Calculated properties

| formula | symmetry | case | theory | remark | result |
|---|---|---|---|---|---|
| AlHRbSb | R3m | (11$\bar{2}$0) facet, 8.7-Å-thick slab | r²SCAN+SOC | doubtful: it includes the strain energy of another functional's geometry | γ$_{surf}$ 0.39 J/m2 |
| Pd$_{12}$Sc$_{3}$Zr | P4/mmm | neutral V$_{Pd}$ (site 4 of 5), 32-atom host supercell | vdW-DF3-opt1 | - | density of electronic states g(E) within roughly 0.4 eV on either side of the Fermi level 0.514 states/eV per atom |
| LaMg$_{2}$Pd$_{2}$ | I4/mmm | Sc$_{La}$, 1 out of 5 | r2SCAN | - | density of electronic states g(E) within roughly 0.4 eV on either side of the Fermi level 0.504 states/eV per atom |
| AuPd$_{4}$ | Immm | neutral V$_{Pd}$ (next to 1 Au and 11 Pd), Pd-rich case, periodic cell with 35 atoms | r2SCAN | - | defect formation enthalpy ΔH$_{f}$ 1.25 eV |
| thortveitite-type scandium disilicate | - | Pb$_{Sc}$, 1 out of 6 | r2SCAN | - | substitution energy E$_{sub}$ 7.68 eV |
| GaNZr$_{3}$ | Cmcm | - | r²SCAN+D3(BJ)-ATM | doubtful: it includes the strain energy of another functional's geometry | E$_{f}$ -1.22 eV/atom |
| C$_{2}$Cr$_{2}$MoNb | P4mm | (110) facet, 8.6-Å-thick slab | PBEsol | - | density of electronic states g(E) within roughly 0.2 eV on either side of the Fermi level 0.773 states/eV per atom |
| AsMg$_{2}$Ni$_{3}$ | R$\bar{3}$m | neutral As$_{Ni}$, 24-atom host supercell | r2SCAN | - | mean outward displacement of first-shell atoms from the defect site 0.046 Å; maximum host-atom displacement Δr$_{max}$ 0.184 Å |